Simulation summary

- BaAs3 (C2/m), +1.6% biaxial strain in the (001) plane: HSE12s+SOC (remark: doubtful) computed direct band gap 0.224 eV